crystal; space group; functional; result
Zr2Fe2Al; No. 71; PBEsol; volume 16 A^3/atom
HgInAlTe4; I-4; PET-MAD-S 1.6 (machine-learned potential); "Hill-averaged shear modulus GH 14.73 GPa; modulus of elasticity (Hill average) 37.35 GPa; elastic stiffness constant C11 39.19 GPa; elastic stiffness constant C12 15.99 GPa; elastic stiffness constant C13 23.29 GPa; elastic stiffness constant C33 39.37 GPa"